First-principles data

am-InGaZnO4, Ga atom (with a share of the trapped electrons; neighbours O at 1.88, 1.89 and 1.91 Å; nearest metal In at 2.79 Å; 3.29 Å from the defect) at interstitial H (charge -1; as a hydroxyl; nearest metals Ga at 2.6 Å, Zn at 2.6 Å, Zn at 2.8 Å, In at 2.9 Å and In at 3.1 Å) / HSE06 on r²SCAN geometries (remark: such values missed their lab check; a learned potential made the glass; metals trap two of the electrons, and in HSE06 such forms are almost never as stable as charge +1) / quadrupole interaction constant C_Q of the ⁷¹Ga nucleus: -18.3 MHz / asymmetry parameter of the nuclear quadrupole interaction: 0.69